compound  symmetry  method  remark  result
Fe2AlB2  P4/mbm  DFT (r2SCAN)  -  field gradient Vzz (B) -0.31 ×10²¹ V/m²; field gradient's asymmetry (B) 0.83; quadrupole coupling size (B) 0.305 MHz; highest NQR line (B) 0.169 MHz
Zr3AgC  Cmcm  DFT (r2SCAN)  -  elastic constant (C11) 246 GPa; elastic constant (C12) 91.9 GPa; elastic constant (C13) 83.4 GPa; elastic constant (C22) 166 GPa; elastic constant (C23) 87.6 GPa; elastic constant (C33) 255 GPa
CsMn2GeI8  C2/m  r2SCAN+U+rVV10  -  computed band gap 0.0 eV
Ni6RuGa  Fmmm  DFT (r2SCAN)  -  nearest neighbours (Ni–Ni) 2.41 Å; nearest neighbours (Ru–Ga) 2.52 Å
HfMn4Zn  F-43m  DFT (r2SCAN)  metallic, and in good metals electrons carry most of the heat  bulk over shear modulus 0.97; longitudinal sound speed 4.19 km/s; transverse sound speed 2.76 km/s; mean sound speed 3.02 km/s; Debye temperature 367 K; minimum lattice thermal conductivity 0.90 W/(m K)
Ba3TaAs3O  Pnma  r2SCAN+rVV10  -  hydrostatic bulk modulus 41.6 GPa
La2LuSe3  P-3m1  r2SCAN+rVV10  -  electrons per atom (filled shells, La 5d) 2.2; electrons per atom (filled shells, La 4f) 0.2; band centre from the Fermi level (filled shells, La 4f) -2.18 eV; electrons per atom (filled shells, Lu 5d) 2.1; electrons per atom (filled shells, Lu 4f) 14; band centre from the Fermi level (filled shells, Lu 4f) -6.43 eV
Zr3NiRhPtAl3  P-6  DFT (r2SCAN)  -  permittivity at 633 nm (ε1) 5.7; permittivity at 633 nm (ε2) 28
In3AlAs4  P-43m  r2SCAN+rVV10  -  bulk modulus 64 GPa
Na2SiP2  Ibam  DFT (r2SCAN)  -  electron density of states mass 1.1 m_e; effective density of conduction states at 300 K 2.8e+19 per cm³; distance to the next conduction band 0.87 eV; hole mass 1.4 m_e; hole density of states mass 2.7 m_e; effective density of valence states at 300 K 1.1e+20 per cm³
Zr5Ru  C2/m  DFT (r2SCAN)  -  resistivity times mean free path along worst axis 16.3 ×10⁻¹⁶ Ω m²
RbTlPuCl6  Cc  r2SCAN+U  -  sizes of spin moments (with spin-orbit coupling, Pu) 3.68 μB; net spin moment (with spin-orbit coupling) 3.86 μB per formula unit
Li3ClF2  Immm  DFT (r2SCAN)  -  mean Bader charge (Li) 0.91 e; mean Bader charge (Cl) -0.89 e; mean Bader charge (F) -0.92 e
Sc3Fe2RhGe3  Amm2  DFT (r2SCAN)  -  mean Bader charge (Sc) 1.56 e; mean Bader charge (Fe) -0.06 e; mean Bader charge (Rh) -1.02 e; mean Bader charge (Ge) -1.19 e
CrOF3 (chromium oxytrifluoride)  P41  r2SCAN+U  -  mean Bader basin volume (Cr) 6.5 Å³; mean Bader basin volume (O) 13.8 Å³; mean Bader basin volume (F) 12.9 Å³
MnFe3P4  Pm  DFT (r2SCAN)  -  largest spin moment within a sphere 1.99 μB
MgIn2VF6  Fm-3m  r2SCAN with spin–orbit coupling  -  orbital moments (spins along a, V) -0.025 μB
NbNi4Ga  C2/m  DFT (r2SCAN)  -  nearest neighbours (Ni–Ga) 2.52 Å; nearest neighbours (Ni–Ni) 2.53 Å; nearest neighbours (Nb–Ni) 2.56 Å
Ti2FePdCu2Al2  P-4m2  DFT (r2SCAN)  -  volume 14 Å³ per atom
Ca3Pd2Sb4  C2/m  r2SCAN+rVV10  -  reflectance (450 nm) 44 %; reflectance (550 nm) 43 %; reflectance (633 nm) 50 %; reflectance (650 nm) 51 %
CsMgMnBr5  C2/c  r2SCAN+U+rVV10  -  field gradient Vzz (Cs) 6.00 ×10²¹ V/m²; field gradient's asymmetry (Cs) 0.42; quadrupole coupling size (Cs) 0.497 MHz; highest NQR line (Cs) 0.105 MHz; field gradient Vzz (Mg) -1.40 ×10²¹ V/m²; field gradient's asymmetry (Mg) 0.88
TaSe4  P4/mcc  DFT (r2SCAN)  -  states at the Fermi level per eV per atom of its element (Ta 5d) 0.43; states at the Fermi level per eV per atom of its element (Se 4p) 0.17
KBiCuCl6  C2  r2SCAN+U+rVV10  -  field gradient Vzz (K) -0.42 ×10²¹ V/m²; field gradient's asymmetry (K) 0.61; quadrupole coupling size (K) 0.615 MHz; highest NQR line (K) 0.326 MHz; field gradient Vzz (Bi) 16.5 ×10²¹ V/m²; field gradient's asymmetry (Bi) 0.38
TbBiCl6  C2  r2SCAN+rVV10  -  nearest neighbours (Tb–Cl) 2.66 Å; nearest neighbours (Bi–Cl) 2.72 Å
YNiRh2Ga4  R-3m  DFT (r2SCAN)  -  resistivity times mean free path along worst axis 27.8 ×10⁻¹⁶ Ω m²
Ca3Cu3(AsO4)4  C2  DFT (r2SCAN)  -  magnetisation 0.033 T
SrCuZrS3  Cmcm  DFT (r2SCAN)  -  mean Bader basin volume (Sr) 18.2 Å³; mean Bader basin volume (Cu) 12.2 Å³; mean Bader basin volume (Zr) 13.7 Å³; mean Bader basin volume (S) 25.7 Å³
Ca2LaAg3  P4/mmm  DFT (r2SCAN)  -  states at the Fermi level 0.83 per eV per atom
Ba2PaN3  C2/m  DFT (r2SCAN)  -  distance to the next valence band 0.17 eV
C8H19ClGaN  P-1  r2SCAN+rVV10  -  nearest neighbours (H–C) 1.09 Å; nearest neighbours (N–C) 1.49 Å; nearest neighbours (C–C) 1.52 Å; nearest neighbours (Ga–C) 1.99 Å; nearest neighbours (Ga–Cl) 2.23 Å
Zr3C2O  C2/m  DFT (r2SCAN)  -  plasma frequency 4.85 eV; rms Fermi velocity 6.55 ×10⁵ m/s; resistivity times mean free path 14.3 ×10⁻¹⁶ Ω m²; lowest plasma frequency 4.52 eV; highest plasma frequency 5.03 eV; resistivity times mean free path along best axis 13.4 ×10⁻¹⁶ Ω m²
C18H10BrFNNiS10  P1  r2SCAN+rVV10  -  electron density of states mass 11 m_e; effective density of conduction states at 300 K 9.8e+20 per cm³; distance to the next conduction band of its spin 0.65 eV; hole mass 19 m_e; hole density of states mass 10 m_e; effective density of valence states at 300 K 8e+20 per cm³